SevenNet-l3i5 (machine-learned potential) predicts that MnCo$_{7}$ (space group P$\bar{6}$m2) has a volume of 10.4 Å³ per atom.
PET-OMAD-S (machine-learned potential) gives Hg$_{2}$SnSiAs$_{4}$ (space group Aem2) a transverse speed of sound in a polycrystal of 1.806 km/s and an elastic Debye temperature of 203.1 K.